hexagonal GaN, defect pair of Fe replacing Ga and P replacing N, charge -1, spin 2, about Cs symmetry, nucleus: Ga with 4 N at 1.95 Å, 4.74 Å from the atom with the most spin | r2SCAN on HSE06 geometries | C_Q(⁶⁹Ga) 1.08 MHz | atomic spin population (Voronoi partitioning) 0.008 electrons
β-Ga2O3 (C2/m), Mo on Ga's site, charge +1, spin 1, on the Ga site with 6 O at a mean 2.00 Å, about C1 symmetry, nucleus: Ga with 6 O at 1.92 to 2.08 Å, 3.09 Å from the atom with the most spin | HSE06 | C_Q(⁶⁹Ga) 12.7 MHz | asymmetry of the EFG tensor 0.23 | atomic spin population (Voronoi partitioning) 0.011 electrons | s-orbital spin population in the atom's PAW sphere 0.008 electrons | l = 1 component of the spin population in the atom's PAW sphere 0.004 electrons | d-orbital spin population in the atom's PAW sphere 0.001 electrons